crystal, space group, functional, remark, result
tetragonal LaBiO2Te, I4mm, r²SCAN, doubtful: two programs disagree under PBEsol, mean electronic relative permittivity 9.178; long-wavelength refractive index (mean over directions) 3.030
orthorhombic Zr2NbCo6Sn3 intermetallic, Immm, HSE06, -, density of states within about 0.4 eV of the Fermi level 0.139 states/eV per atom; spin polarisation near the Fermi level 48.64 %; largest spin moment on one atom 1.528 μB
tetragonal Ba2LiCu intermetallic, P4/mmm, r²SCAN, -, "density of states within about 0.2 eV of the Fermi level 0.923 states/eV per atom; Drude plasma energy (mean over directions) 3.430 eV; Drude plasma energy (in the basal plane) 3.561 eV; Drude plasma energy (along c) 3.153 eV; resistivity times mean free path, ρλ (mean over directions) 18.15 10⁻¹⁶ Ω m²; resistivity times mean free path, ρλ (in the basal plane) 16.38 10⁻¹⁶ Ω m²"
AgBSe2, I-42d, PBEsol, without LO-TO splitting, highest zone-center phonon frequency 579 cm-1